PBE0-D3(BJ)/SMD//B3LYP-D4 gives the SiH2(OH)-Si(OH)3 + CH3CO3H reaction (aqueous Si-Si oxidation, cluster model of Si) (3 extra explicit H2O, [etchant] = 1 M, multistep oxidation pathway) (remark: this method missed its lab check; the change with temperature is unreliable) a decadic logarithm of the Eyring–Polanyi rate per bond in s⁻¹ at 80 °C with etchant at 1 mol dm⁻³ of 0.6.
ωB97M-V//ωB97X-D3(BJ) gives the gas-phase dissociation InBr3(NHMe2)⁻ → InBr2(NHMe2)⁻ + Br (remark: not checked against measurements) a 0 K dissociation energy of 2.26 eV.
HISS gives the molecular O2 interstitial defect in a-Ga2O3 (next to a void, where at charge 0 it settles as molecular O2 in the triplet state, both O atoms lacking bonds to metal cations) (remark: a learned potential made the glass; not checked against measurements, and a related check on crystals missed; one site in one model) a (0/2-) level's depth below the conduction band minimum of 1.46 eV, a (0/-) level's depth below the conduction band minimum of 1.44 eV and a (-/2-) level's depth below the conduction band minimum of 1.48 eV.
r2SCAN+rVV10 gives a surface Ru atom (bonded to 9 Ru, and to Cl of the adsorbate; level with the adsorbate-free surface's top heavy atom; one of 6 alike) beside reacted Cl2 (split into 2 × Cl (on Ru)) on bare Ru(0001) (coverage 0.99 per nm²) (remark: other products may be lower) a shortest Ru–Ru bond of 2.58 Å, a largest bonded Ru–Ru distance of 2.74 Å and a distance from surface Ru to the bonded Cl atom of the adsorbate of 2.47 Å.
RPBE on rescaled r2SCAN geometries predicts that a suspended 2.11 nm diameter [111]-oriented nanowire of cubic Mo [Im-3m, no. 229] (periodic cell of 61 atoms, current parallel to the wire, at 300 K) (remark: not checked against measurements; the k-mesh may miscount a channel) has a conductance in the ballistic limit (Fermi energy shifted by -0.2 eV) of 51.4 G₀, a conductance in the ballistic limit (Fermi energy shifted by -0.1 eV) of 48.1 G₀, a conductance in the ballistic limit (Fermi energy shifted by +0.1 eV) of 61.4 G₀ and a conductance in the ballistic limit (Fermi energy shifted by +0.2 eV) of 66.7 G₀.
PBE0-D3(BJ)//ωB97X-D3(BJ) gives the gas-phase dissociative electron attachment e⁻ + MoCl(OMe) → Mo(OMe) + Cl⁻ (remark: not checked against measurements) a thermochemical threshold at 0 K of 0.76 eV.
RPBE-D3//r2SCAN+rVV10 predicts that atomic Cl adsorbed on Si(111), with one OH on each top Si atom (coverage of 0.87 × 10¹⁴ cm⁻²) (remark: not checked against measurements; a self-trapped state could be lower; the gap nearly closes, so it's sensitive to the cell and method; an idealized termination) has a ΔE_ads (negative means binding) of -2.23 eV and an Ead referenced to 0.5 Cl2 of -0.93 eV.
r²SCAN predicts that an O atom (neighbours In at 2.01 Å (which has 5 O), In at 2.08 Å (5 O), In at 2.09 Å (6 O)) in amorphous In-Zn oxide (In:Zn = 5:1) (defect-free, quenched sample 1) (remark: not checked against measurements; a learned potential made the glass) has an initial-state chemical shift of the O 1s binding energy from its mean in the defect-free film of 0.16 eV.
HSE06 gives hydrogen interstitial near the heterointerface of an amorphous SiO2 film on amorphous InGaZnO4 (depth 0.3 Å in a-SiO2 from interface 2, 1 O bonds at charge +1, 1 In + 1 Zn bonds at charge -1, Fermi level at the a-InGaZnO4 valence-band maximum, referenced to H2 molecules) (remark: one site in one model; its depth differs with its charge; not checked against measurements) a formation energy of the defect with charge q = +1 of -3.05 eV.
B2GP-PLYP-D3(BJ)//ωB97X-D3(BJ) predicts that the gas-phase dissociative electron attachment e⁻ + GaF3(NCMe) → GaF2(NCMe) + F⁻ (NCMe: acetonitrile) (remark: not checked against measurements) has a thermochemical threshold at 0 K of 2.32 eV.
LAK ΔSCF on r2SCAN geometries gives a Ga atom (with a share of the trapped electrons; neighbours O at 1.89, 1.98 and 2.07 Å; nearest metal Ga at 2.64 Å; 1.42 Å from the defect) at an O vacancy (charge 0; the missing O was bonded to 3 Ga; nearest metals Ga at 1.4 Å, Ga at 1.6 Å, Ga at 2.3 Å, Zn at 3.2 Å and Ga at 3.3 Å) in amorphous Ga-Zn-O with Ga:Zn = 2:1 (remark: not checked against measurements; a learned potential made the glass) a Ga 2p chemical shift in binding energy, referenced to the average of all Ga sites in the defect-free film of -0.14 eV.
r2SCAN+rVV10 predicts that hydroxyl-terminated bixbyite In2O3(111) (3.4 bridging OH nm⁻²) with an additional 0.6 HF nm⁻² adsorbed (simulation cell with a 1.78 nm² cross-section parallel to the surface) has a Bader charge state (average net charge) of newly added F attached to 1 In of -0.79 e and an average F–In bond length of added F bonded to 1 In of 2.065 Å.
ωB97M-V//r2SCAN+rVV10 predicts that the reaction O-H* + Ru(EtCp)(NC4H4) → O-Ru(EtCp)* + pyrrole (Ru(EtCp)(NC4H4) = (ethylcyclopentadienyl)(pyrrolyl)ruthenium) at a full inhibitor layer of acetic acid (bound by AcOH + OH* → C2H3O2* + H2O; 3.4 per nm²), less one molecule per cell, on amorphous SiO2 with 4.1 OH/nm² (cell footprint 1.45 nm²) (remark: not checked against measurements; one patch of a glass that a learned potential made; the slab has a lower form) has a saddle-point energy relative to the isolated reactants of 0.45 eV, an ETS − EIS, with the adsorbed state as initial state (IS) of 1.50 eV, a transition-state energy difference between the inhibited and uninhibited surfaces (inhibited − uninhibited, each at its best site) of 0.77 eV, an E(adsorbed products) − E(separated reactants) of 0.17 eV and an energy of the separated products relative to the separated reactants of 0.84 eV.
LDA predicts that TiO2 (anatase, 8 f.u. cell, 5 Ge in place of Ti) (space group P2, single quasi-random configuration, referred to ideal anatase axes with a ≤ b, one domain at 0 K, cell clamped at its stress-free size and shape) (remark: the same calculation in r2SCAN+rVV10 missed its lab check) has a directionally averaged static relative permittivity εr of 16.3, a total (electronic + ionic) dielectric constant along a of 17.8, a b-axis static k value of 17.8 and a static dielectric constant along c of 13.5.
rev-vdW-DF2 gives the reaction Ti(NH3)F2* → Ti(NH3)F* + F* on N/Ti-terminated TiN(100) a Ti–F distance in the transition state, breaking bond of 2.83 Å, a transition-state imaginary-mode wavenumber with immobile slab atoms, sign dropped of 85 cm^-1, a net charge on the adsorbate at the saddle point (Bader partitioning) of -0.03 e and a ZPE difference between transition state and initial state of -0.01 eV.
HSE06 gives O in an interstitial position (O_{i}) in beta-Si3N4 (ground-state configuration in each charge state) (remark: a doubtful state; not checked against measurements) a (0/2-) level relative to the valence band maximum of 2.45 eV, a pressure coefficient of the energy separation from the VBM up to the (0/-2) level of 4 meV/GPa and a pressure coefficient of the energy separation from the (0/-2) level up to the CBM of 10 meV/GPa.